BaCa3O4 [Cmmm], at 4.5 GPa by r2SCAN-L → average volume per atom 15 A^3/atom
trigonal In5AlP4As2 [P3m1] by r2SCAN+SOC → formation enthalpy -0.4 eV per atom
tetragonal AgCd2InS4 [I-42m] by DFT (r2SCAN) → hole eff. mass (directional harmonic avg.) 0.389 m0, G_VRH 15.92 GPa, Young's modulus (Voigt–Reuss–Hill average) 43.87 GPa, elastic stiffness coefficient c11 71.96 GPa, elastic stiffness coefficient c12 54.43 GPa
trigonal Co5Pd [P-3m1] by DFT (PBEsol) → magnetic moment per atom 1.4 Bohr magnetons per atom
monoclinic MnPtSi2 [P21], FM spin arrangement by vdW-DF-cx → electronic DOS in a window of about ±0.2 eV centered on the Fermi energy 0.318 states/eV per atom, degree of spin polarisation around E_F -36.89 %, maximum site-projected spin moment 1.109 μ_B
monoclinic ScCuV2O7 [C2] by DD-r2SCANH → calculated electronic band gap 2.3 eV
monoclinic C2H12B2N2 [P21/c] by DFT (r2SCAN) → hole eff. mass (directional harmonic avg.) 1.938 m0
W2Mo4AlGa [P-1], P-1 order by hybrid DFT (HSE06) → electronic DOS in a window of about ±0.4 eV centered on the Fermi energy 0.360 states/eV per atom
tetragonal Li2CdGeS4 [I-42m] by PET-MAD-S 1.6 (machine-learned potential) (remark: without LO-TO splitting) → highest Γ-point phonon frequency 385 1/cm
rhombohedral Sc6TeO12 [R-3], 4 GPa by DFT (r2SCAN) → strong optical absorption onset E_onset at 10 μm⁻¹ 5.285 eV, reflectance R at λ = 589 nm 12.97 %, index of refraction n for 589 nm light 2.126, extinction coefficient at 589 nm 0.000, index of refraction n for 193 nm light 2.788, extinction coefficient at 193 nm 0.899
orthorhombic Ti2NbPt [Ama2] by hybrid DFT (HSE06) → calculated electronic band gap 0.0 eV
monoclinic RhCu4Al5 [C2/m], +4.5% equibiaxial strain in (010), other strain components zero by HISS → calculated electronic band gap 0.0 eV
SiSn [P3m1] by B3LYP (remark: doubtful: the result may have an error that comes from the set-up or the analysis) → median optical excitation energy 4.342 eV
Ga6AlP6As [R3m] by SevenNet-0+D3(BJ) (machine-learned potential) → bulk modulus B 78 GPa
CoSnF6 [I4/m], spins alternating (101) planes by hybrid DFT (HSE06) → maximum site-projected spin moment 2.735 μ_B
tetragonal ScTiCu4Ga2 [P4/mmm] by DFT (PBEsol) → formation enthalpy -0.1 eV per atom
orthorhombic Pb2ZrSnO6 [Pmm2], +1% (001) biaxial strain by DFT (PBEsol) → calculated electronic band gap 2.7 eV
CoNi7Si2 [I4/mmm] by DFT (r2SCAN) (remark: not the ground state; doubtful) → electronic DOS in a window of about ±0.2 eV centered on the Fermi energy 0.640 states/eV per atom, degree of spin polarisation around E_F -46.70 %
Mg2GeO4 [I-42d] by DFT-LDA (remark: doubtful) → hole eff. mass (directional harmonic avg.) 3.089 m0
tetragonal lutetium niobate (LuNbO4) [I41/amd] by HSE06+BSE → reflectance R at λ = 589 nm 11.38 %, index of refraction n for 589 nm light 2.018
tetragonal Cs2TlCl5 [I4mm], uniaxially strained by +1.5% along [110] by hybrid DFT (HSE06) → unit-cell parameter a 7.945 angstrom, cell length c 9.829 angstrom, ρ 3.467 g cm⁻³, mean nearest-neighbour distance 2.801 angstrom, shortest center-to-vertex distance in the Cl coordination polyhedron 2.455 angstrom, d_max from Cl to its first coordination shell 2.564 angstrom
monoclinic TiPtCo2Si4 [Pm] by DFT (PBEsol) → average volume per atom 13 A^3/atom
orthorhombic FePdB2 [Imma], FM spin arrangement by DFT (r2SCAN) → electronic DOS in a window of about ±0.4 eV centered on the Fermi energy 0.424 states/eV per atom, degree of spin polarisation around E_F -38.67 %, maximum site-projected spin moment 1.285 μ_B
trigonal PtAl5 [P-3m1] by MACE-MPA-0 (machine-learned potential) → bulk modulus B 92 GPa